According to MACE-MPA-0 (machine-learned potential), tetragonal Co3 Fe1 Mn1 Pd3 in P4mm (+1.6% biaxial strain parallel to (001)) has an E(ε) − E(0) of 2.842 meV/atom and a ⟨σ<sub>∥</sub>⟩ (tension positive) of 2.067 GPa.

At the non-SCC DFTB (tight binding) level, alpha-quartz SiO2 in P3121 (+2.25% biaxial strain in the (0001) plane) shows an E(ε) − E(0) of 2.853 meV/atom and a ⟨σ<sub>∥</sub>⟩ (tension positive) of 1.580 GPa.

According to PET-OMAD-S (machine-learned potential), monoclinic Cd1 O6 Pb1 S2 in Pm (-0.75% biaxial strain parallel to (001)) has an E(ε) − E(0) of 0.492 meV/atom and a ⟨σ<sub>∥</sub>⟩ (tension positive) of -0.802 GPa.

At the PET-MAD-S 1.6 (machine-learned potential) level, tetragonal ordered CoGa<sub>0.5</sub>Al<sub>0.5</sub> in P4/mmm (-0.8% biaxial strain parallel to (100)) shows an E(ε) − E(0) of 1.516 meV/atom and a ⟨σ<sub>∥</sub>⟩ (tension positive) of -2.571 GPa.

According to MACE-MPA-0 (machine-learned potential), monoclinic Ag3 Cu3 Sn2 in Pm (-2% biaxial strain parallel to (100)) has an E(ε) − E(0) of 3.713 meV/atom and a ⟨σ<sub>∥</sub>⟩ (tension positive) of -1.714 GPa.

According to MACE-MPA-0 (machine-learned potential), Sc2In2GaN5 in R3m (-0.5% biaxial strain in the (0001) plane) has an E(ε) − E(0) of 0.754 meV/atom and a ⟨σ<sub>∥</sub>⟩ (tension positive) of -2.079 GPa.

According to MACE-MPA-0 (machine-learned potential), tetragonal Ba2 O6 Ru1 V1 in P4/mmm (uniaxial strain ∥ [110]: +2%, transverse dimensions constant) has an E(ε) − E(0) of 4.082 meV/atom and a uniaxial stress (tension positive) of 4.826 GPa.

According to MACE-MPA-0 (machine-learned potential), tetragonal Li5 O9 P2 V1 in I4/mcm (biaxially strained by +1% in the (100) plane, cell otherwise fixed) has an E(ε) − E(0) of 1.132 meV/atom and a ⟨σ<sub>∥</sub>⟩ (tension positive) of 1.719 GPa.

At the rev-vdW-DF2 level, SnPtTe4 in P2/m (-3% biaxial strain in the (010) plane, other dimensions held) shows an E(ε) − E(0) of 21.32 meV/atom and a ⟨σ<sub>∥</sub>⟩ (tension positive) of -4.531 GPa.

At the PET-OMat-S (machine-learned potential) level, tetragonal Mo1 O7 Sr3 Ti1 in I4mm (+2% biaxial strain parallel to (100)) shows an E(ε) − E(0) of 7.934 meV/atom and a ⟨σ<sub>∥</sub>⟩ (tension positive) of 4.563 GPa.

At the PET-OMAD-S (machine-learned potential) level, MoGeSi in I4mm (+1.5% uniaxial strain along [110]) shows an E(ε) − E(0) of 3.434 meV/atom and a uniaxial stress (tension positive) of 5.170 GPa.

According to EAM (force field), PtCu3Al4 in P4/mmm (+1.5% biaxial strain in the (001) plane) has an E(ε) − E(0) of 1.799 meV/atom and a ⟨σ<sub>∥</sub>⟩ (tension positive) of 1.370 GPa.

According to PET-OMat-S (machine-learned potential), rhombohedral Gd2 P1 Se1 in R-3m (+1.5% biaxial strain parallel to (0001)) has an E(ε) − E(0) of 3.956 meV/atom and a ⟨σ<sub>∥</sub>⟩ (tension positive) of 1.718 GPa.

At the LDA level, trigonal Mg3 Se1 Te2 in P3m1 (-1% biaxial strain parallel to (0001)) shows an E(ε) − E(0) of 1.308 meV/atom and a ⟨σ<sub>∥</sub>⟩ (tension positive) of -0.718 GPa.

At the GGA-PBEsol level, rhombohedral K1 O2 Sc1 in R-3m (uniaxial strain ε = -3% along [1-100]) shows an E(ε) − E(0) of 8.288 meV/atom and a uniaxial stress (tension positive) of -6.336 GPa.

According to GGA-PBEsol, orthorhombic ordered In<sub>0.5</sub>Ga<sub>0.5</sub>Te in I222 (+1.2% biaxial strain parallel to (001)) has an E(ε) − E(0) of 1.406 meV/atom and a ⟨σ<sub>∥</sub>⟩ (tension positive) of 0.744 GPa.

At the PET-OMAD-S (machine-learned potential) level, monoclinic ordered ZrTa<sub>0.5</sub>Nb<sub>0.5</sub>Si<sub>2</sub> in P2/m (+2% biaxial strain parallel to (100)) shows an E(ε) − E(0) of 4.109 meV/atom and a ⟨σ<sub>∥</sub>⟩ (tension positive) of 1.883 GPa.

According to r²SCAN, Si3C2Ge in Imm2 (-2% biaxial strain in the (001) plane) (remark: doubtful) has an E(ε) − E(0) of 9.906 meV/atom.

According to PET-MAD-S 1.6 (machine-learned potential), tetragonal ordered Sc<sub>0.5</sub>In<sub>0.5</sub>N in P4/mmm (uniaxial strain ε = -0.5% along [100]) has an E(ε) − E(0) of 0.320 meV/atom and a uniaxial stress (tension positive) of -1.721 GPa.

At the SevenNet-l3i5 (machine-learned potential) level, LuNi5 in P6/mmm (+2.25% shear strain between [0001] and [11-20]) shows an E(ε) − E(0) of 1.343 meV/atom and a τ of 1.448 GPa.

According to r²SCAN, 4H-silicon carbide (biaxially strained by +1.5% in the (0001) plane, cell otherwise fixed) has an E(ε) − E(0) of 8.756 meV/atom and a ⟨σ<sub>∥</sub>⟩ (tension positive) of 8.826 GPa.

At the LAK level, YSc2InN4 in P2/m (+2.25% biaxial strain in the (001) plane) shows an E(ε) − E(0) of 16.48 meV/atom and a ⟨σ<sub>∥</sub>⟩ (tension positive) of 9.111 GPa.

According to GFN1-xTB (tight binding), an ultrathin sheet of ordered W<sub>0.5</sub>Mo<sub>0.5</sub>Se<sub>2</sub> (uniaxially strained by +2.4% along a shortest lattice vector) has an E(ε) − E(0) of 4.839 meV/atom and a σ<sub>2D</sub> (uniaxial, tensile positive) of 1.962 N/m.

At the GGA-PBE level, ScInAlN3 in Imm2 (-1.5% uniaxial strain along [001]) shows an E(ε) − E(0) of 2.729 meV/atom and a uniaxial stress (tension positive) of -5.183 GPa.

At the vdW-DF level, cubic ordered Ga<sub>0.75</sub>Al<sub>0.25</sub>N in P-43m (+1.6% biaxial strain parallel to (001)) shows an E(ε) − E(0) of 4.120 meV/atom and a ⟨σ<sub>∥</sub>⟩ (tension positive) of 3.465 GPa.

At the GGA-PBE level, Na4ZrCO6 in C2 (+3% biaxial strain in the (010) plane) shows an E(ε) − E(0) of 3.250 meV/atom and a ⟨σ<sub>∥</sub>⟩ (tension positive) of 1.301 GPa.

At the GGA-PBEsol level, MgZn2In2O6 in R3m (+2.4% biaxial strain in the (0001) plane, other dimensions held) shows an E(ε) − E(0) of 14.55 meV/atom and a ⟨σ<sub>∥</sub>⟩ (tension positive) of 7.505 GPa.

At the r²SCAN level, monoclinic ordered Ge<sub>2.5</sub>Sn<sub>0.5</sub>N<sub>4</sub> in Pm (biaxially strained by +1% in the (100) plane, cell otherwise fixed) shows an E(ε) − E(0) of 3.303 meV/atom and a ⟨σ<sub>∥</sub>⟩ (tension positive) of 4.034 GPa.

At the SevenNet-0 (machine-learned potential) level, trigonal ordered Mg<sub>0.25</sub>Cd<sub>0.375</sub>Zn<sub>0.375</sub>O in P3m1 (+1.2% biaxial strain parallel to (11-20)) shows an E(ε) − E(0) of 1.862 meV/atom and a ⟨σ<sub>∥</sub>⟩ (tension positive) of 1.802 GPa.

At the GGA-PBEsol level, Mo6PbS8 in R-3 (+1.5% biaxial strain in the (0001) plane) shows an E(ε) − E(0) of 3.230 meV/atom and a ⟨σ<sub>∥</sub>⟩ (tension positive) of 1.909 GPa.

According to PET-OMat-S (machine-learned potential), cubic perovskite silver tantalate (biaxially strained by +4.5% in the (001) plane, cell otherwise fixed) has an E(ε) − E(0) of 70.22 meV/atom and a ⟨σ<sub>∥</sub>⟩ (tension positive) of 17.24 GPa.

According to MACE-MPA-0 (machine-learned potential), orthorhombic Mo1 O6 Re1 in Pmm2 (uniaxial strain ε = -1.5% along [010]) has an E(ε) − E(0) of 3.901 meV/atom and a uniaxial stress (tension positive) of -5.762 GPa.